First-principles data

crystal; space group; system; functional; remark; result
ordered CaMg0.5Zn1.5; P63/mmc; Mg-site Cu, 1 in every 6 substituted; r²SCAN; -; density of states within about 0.4 eV of the Fermi energy 0.502 states/eV per atom
Ni2CaP2O8; R-3; neutral missing O atom (1-fold site), 52-site supercell; PBEsol+DMFT; -; "largest persistent d-electron local moment in the paramagnet 1.884 Bohr magnetons; largest instantaneous d-electron local moment 1.915 Bohr magnetons"
MgCaF4; -; film with its surfaces parallel to the (001) planes, thickness ≈ 8 Å, indices referred to the ordered cell, H substituted for the outermost F; HSEsol; -; computed bandgap 5.62 eV
Ca2MoN3; P-1; -; GGA-PBEsol; doubtful; computed maximum bandgap in the neighbourhood of the Fermi energy 0.943 eV
CuSbS(010) surface; Pnma; film thickness 7.9 Å; SOGGA; -; work function Φ 4.73 eV
D022 TaPd3; I4/mmm; Al substituting for Ta, 1 in 9; r²SCAN; -; density of states within about 0.4 eV of the Fermi energy 0.370 states/eV per atom
In3Rh2Ti3; P-62m; Ti-site Ta, 1 in every 9 substituted; r²SCAN; -; "unit-cell parameter a 7.285 Å; unit cell dimension c 3.075 Å; average of the 12 shortest interatomic distances from the doping site 2.923 Å; ΔV/V (per-atom volumes) 0.401 %"
PtRh2Ru(100) surface; I4/mmm; film thickness 3.8 Å; r²SCAN+SOC; doubtful: it includes the strain energy of another functional's geometry; specific surface energy 2.67 J m-2
MoLuO4; C2/c; -; PBEsol+DMFT; -; "largest persistent d-electron local moment in the paramagnet 0.862 Bohr magnetons; largest instantaneous d-electron local moment 1.639 Bohr magnetons"
Cd3Zn3S2Se4; P3m1; -; r²SCAN; -; "computed maximum bandgap in the neighbourhood of the Fermi energy 1.281 eV; computed energy separation between the highest filled and lowest empty states 1.281 eV"
Al2PtSr(11-20) surface; R-3m; film thickness 4.3 Å; GGA-PBEsol; -; density of states within about 0.2 eV of the Fermi energy 0.588 states/eV per atom
SnBiSe; P3m1; -; rVV10; without LO-TO splitting; highest Γ-point phonon frequency 150 cm^-1
AlCd2LiSe4; I-4; Al-site Pb, 1 in every 5 substituted; HSE; doubtful: it includes the strain energy of another functional's geometry; energy of substitution 2.52 eV
AgCaGe2; P21/m; -; HSE; doubtful: it includes the strain energy of another functional's geometry; formation enthalpy -0.34 eV atom⁻¹
PtCo2Ir(11-20) surface; R-3m; film thickness 7.9 Å; HSE; -; magnetic moment per atom 1.30 μB per atom
InCuMg2Ba; Fmm2; -; GGA-PBEsol; doubtful: the cell's symmetry or starting geometry may have kept it from a lower structure; density of states within about 0.4 eV of the Fermi energy 0.739 states/eV per atom
Sc3AlAs4S16; I-4; -; HSE; -; electron band mass 0.77 m0
Zn2Mg2S3Te; Cm; -; GGA-PBEsol; -; "computed maximum bandgap in the neighbourhood of the Fermi energy 1.172 eV; computed energy separation between the highest filled and lowest empty states 1.172 eV"
SrLaNSe; Pca21; -; r²SCAN; -; electron band mass 0.73 m0
Ag2PdY3(110) surface; P4/mmm; film thickness 10.0 Å; HSEsol; -; work function Φ 3.25 eV
Rh2CuAl; Fm-3m; (110) surface, 10.4 Å film; rev-vdW-DF2; doubtful; density of states within about 0.2 eV of the Fermi energy 0.948 states/eV per atom
BiGa3; P63/mmc; -; rMS-RPBEl; -; density of states within about 0.4 eV of the Fermi energy 0.351 states/eV per atom
FeB4; P63/mmc; (10-10) surface, 4.9 Å film; GGA-PBEsol; -; magnetic moment per atom 0.06 μB per atom
VHf3O8; C2/m; neutral missing O atom (site 1 of 3), 36-site supercell; r²SCAN; -; "total magnetic moment per cell 5 Bohr magnetons; maximum site-projected spin moment 1.447 Bohr magnetons"
Ni2SrGe; P63/mmc; -; DFT-LDA; -; density of states within about 0.4 eV of the Fermi energy 0.626 states/eV per atom
Mn2IrGa; P4/mmm; Ge substituting for Ga, 1 in 8; BLYP; "not the ground state; doubtful: the average over energy may be far from the value at the Fermi level itself, and can even change the other way"; "density of states within about 0.4 eV of the Fermi energy 0.843 states/eV per atom; spin polarization near E_F 4.02 %"
HfTiMoNi; P4mm; (110) surface, 6.7 Å film; GGA-PBEsol; -; work function Φ 4.33 eV
Na2SrCoO4; I-4; (100) surface, 5.7 Å film; GGA-PBEsol; -; specific surface energy 0.71 J m-2
Sn2Ge3Se2Te3; R3m; (11-20) surface, 6.3 Å film; HSE; -; E_vac − E_CBM 4.09 eV
Cu2PtFe(110) surface; P4mm; film thickness 3.8 Å; GGA-PBEsol; -; "density of states within about 0.2 eV of the Fermi energy 0.789 states/eV per atom; spin polarization near E_F -56.35 %; maximum site-projected spin moment 3.068 Bohr magnetons"
Tl3Cs2IBr4; Cm; -; r²SCAN; -; computed bandgap 3.10 eV
In2Au4MgCa(11-20) surface; R-3m; film thickness 4.8 Å; HSE; -; computed bandgap 0.00 eV